First-principles data

[r²SCAN] near-interfacial interstitial C in a stack of nitrided SiO2 on the polar faces of 4H-SiC, 5.5 Å into the amorphous SiO2 from interface 1, the Si face, (0001), of 4H-SiC against nitrided SiO2, bonded to 1 O + 1 Si at charge +2, bonded to 1 O + 2 Si at charge -1 (remark: one site in one model; one charge is only metastable; includes a wider rearrangement of the stack; the same calculation in HSE06 missed its lab check): Fermi level above the 4H-SiC VBM at which charge states +1 and 0 have equal formation energy = -0.21 eV